Computed values

formula, space group, functional, formation energy per atom [eV/atom]
AlPRb, "C2/m, no. 12", r2SCAN+rVV10, -0.6
Al₄As₄CdS, "Cm, no. 8", r²SCAN, -0.7